Calculated properties

Calculations on the reaction Si(CH3)3(OC(CH3)(CHC(CH3)(O)))* → Si(CH3)2(OC(CH3)(CHC(CH3)(O)))* + CH3* on Ir(111) with r2SCAN+rVV10//rev-vdW-DF2 (remark: the same calculation in rev-vdW-DF2 missed its lab check) yield an activation energy from the adsorbed reactant of 1.14 eV and an E<sub>TS</sub> relative to the gas-phase reactant of -1.64 eV.
Calculations on cyclo[C(CHCH<sub>3</sub>)CCHCHCH]* → cyclo[C(CCH<sub>3</sub>)CCHCHCH]* + H* on the Si-terminated (111) surface of NiSi<sub>2</sub> with r2SCAN+rVV10//rev-vdW-DF2 (remark: the same calculation in rev-vdW-DF2 missed its lab check) yield an activation energy from the adsorbed reactant of 1.33 eV.
With rev-vdW-DF2, we obtain for the reaction MoH2(EtCp)2* → MoH2(EtCp)* + (EtCp)* on Mo(110) (remark: this method missed its lab check; it probably has a faster way to split) an activation energy from the adsorbed reactant of 0.36 eV and an E<sub>TS</sub> relative to the gas-phase reactant of -4.41 eV.
With rev-vdW-DF2, we obtain for the reaction IrCp(CO)2* → Ir(CO)2* + (Cp)* on Si-terminated IrSi(011) (axes b < a < c) (remark: this method missed its lab check) an activation energy from the adsorbed reactant of 0.08 eV and an E<sub>TS</sub> relative to the gas-phase reactant of -2.15 eV.
With r2SCAN+rVV10//rev-vdW-DF2, we obtain for cleavage of hydrogen from surface-bound CH<sub>3</sub>N(CH<sub>3</sub>)CH<sub>2</sub>CHNCH<sub>3</sub>, with CH<sub>3</sub>N(CH<sub>3</sub>)CH<sub>2</sub>CNCH<sub>3</sub> and H both staying adsorbed, on CoSi<sub>2</sub>(111) terminated by silicon (remark: the same calculation in rev-vdW-DF2 missed its lab check) an activation energy from the adsorbed reactant of 0.39 eV and an E<sub>TS</sub> relative to the gas-phase reactant of -2.07 eV.
Calculations on the reaction Co(Me-amd)* → Co* + Me-amd* on Al/Co-terminated CoAl(110) (Me-amd: N,N'-dimethylacetamidinate) with r2SCAN+rVV10//rev-vdW-DF2 (remark: the same calculation in rev-vdW-DF2 missed its lab check; the energy of spin polarization is rev-vdW-DF2's; the program warned about an electronic state; may be too high, as its change with spin is borrowed; the slab's lower magnetic state isn't used) yield an activation energy from the adsorbed reactant of 0.48 eV.
With rev-vdW-DF2, we obtain for CH<sub>3</sub>CH<sub>2</sub>CH<sub>2</sub>CH<sub>2</sub>* dissociation to CH<sub>3</sub>CH<sub>2</sub>CHCH<sub>2</sub>* + H* at the (0001) surface of ruthenium (remark: this method missed its lab check) an activation energy from the adsorbed reactant of 0.12 eV.
Calculations on the reaction (Cp)* → CHCHCHCHCH* on Co(0001) with RPBE//rev-vdW-DF2 yield an activation energy from the adsorbed reactant of 0.93 eV.
Calculations on cleavage of hydrogen from surface-bound CH<sub>3</sub>C(CH<sub>2</sub>)CH<sub>3</sub>, with CH<sub>3</sub>C(CH<sub>2</sub>)CH<sub>2</sub> and H both staying adsorbed, on Mo<sub>3</sub>Si(110) terminated by silicon with rev-vdW-DF2 (remark: this method missed its lab check) yield an activation energy from the adsorbed reactant of 0.55 eV and an E<sub>TS</sub> relative to the gas-phase reactant of -0.05 eV.
Calculations on the reaction CH3OH* → CH3O* + H* on N-terminated ε-TaN(10-11) with RPBE//rev-vdW-DF2 yield an activation energy from the adsorbed reactant of 0.32 eV and an E<sub>TS</sub> relative to the gas-phase reactant of -0.54 eV.
With rev-vdW-DF2, we obtain for the reaction Al(CH3)Cl* → AlCl* + CH3* on W(110) (remark: this method missed its lab check; a bond is so stretched that an adsorbate may be little more than its pieces; the barrier may be far too high, as the path may not begin at the reactant's lowest pose) an activation energy from the adsorbed reactant of 0.61 eV.
Calculations on the reaction AlH(dmap)* → AlH* + dmap* on Al-terminated θ-CuAl2(001) (dmap: 1-dimethylamino-2-propoxide) with optB88-vdW//rev-vdW-DF2 (remark: the same calculation in rev-vdW-DF2 missed its lab check; DFT didn't follow the whole path) yield an activation energy from the adsorbed reactant of 1.15 eV.
Calculations on the surface reaction CH<sub>3</sub>CH<sub>2</sub>CH<sub>2</sub>(a) → CH<sub>3</sub>CHCH<sub>2</sub>(a) + H(a) on the Si termination of hexagonal MoSi<sub>2</sub>(10-11) with RPBE//rev-vdW-DF2 (remark: the surface itself rearranges; the barrier may be too low, as DFT didn't follow the whole path) yield an activation energy from the adsorbed reactant of 1.61 eV.
Calculations on Cl atom transfer from adsorbed SiClCH₃ to the Si-terminated NbSi₂(101̄2) surface, leaving SiCH₃* with rev-vdW-DF2 (remark: this method missed its lab check; only an estimate, as no saddle converged) yield an activation energy from the adsorbed reactant of 0.17 eV.
Calculations on *AlHCl₂ → *AlCl₂ + *H on the Al/Sc-terminated Al₃Sc(111) facet with rev-vdW-DF2 (remark: this method missed its lab check) yield an activation energy from the adsorbed reactant of 0.07 eV and an E<sub>TS</sub> relative to the gas-phase reactant of -1.64 eV.
Calculations on surface decomposition of SiBr<sub>3</sub>* to SiBr<sub>2</sub>* + Br* on the Si termination of tetragonal-phase WSi<sub>2</sub>(112) with optB88-vdW//rev-vdW-DF2 (remark: the same calculation in rev-vdW-DF2 missed its lab check; the saddle has no imaginary mode on a rigid slab; the saddle is mainly another motion than the bond's breaking) yield an activation energy from the adsorbed reactant of 0.23 eV.